DFT results

Calculations on HfTiRh2As2 (P-4m2) with r²SCAN+rVV10 yield an energy of mixing from TiRhAs and HfRhAs in the F-43m structure of 8.362 meV/atom.